Computed values

Compound  Symmetry  Functional  Result
CaHfTeO6  Pna21  r2SCAN  formation energy from the elements -2.59 eV atom⁻¹
RhAl₈Y₂₃O₄₈  No. 1  r2SCAN  incompressibility 140 GPa